Computed values

formula  space group  functional  magnetic moment [μB per atom]
copper(II) hexafluorozirconate  I4/m  HLE17  0.13
CoPd2Zn  P4mm  AM05+SOC  0.45